r2SCAN predicts that off-center N on the Si site in Rh2Si (Pnma) (remark: not checked against measurements) has a formation energy relative to that of N's most stable site (extreme Si-rich limit, where a native defect costs no energy) of 2.24 eV and a formation energy relative to that of N's most stable site (chemical potentials midway between their two extremes) of 0.14 eV.